DD-PBE0 on HSE06 geometries gives Al on Si's site next to Al on Si's site in alpha-quartz SiO2 (space group P3221) (charge -1, spin 1/2, about C1 symmetry, nucleus: Si with 4 O at 1.58 to 1.63 Å, 3.59 Å from the atom with the most spin) a spin density integrated over the atom's Voronoi cell of 0.000 electrons.